Computed values

Within RPBE, Ta diffusion along the fcc Rh Σ3[1-10](111) STGB (remark: the same calculation in r2SCAN missed its lab check) is found to have a migration barrier of the pair of substitutional Ta and a vacancy on Rh sites (along [1-10]) of 1.75 eV and a migration barrier of the pair of substitutional Ta and a vacancy on Rh sites (along [11-2]) of 1.75 eV.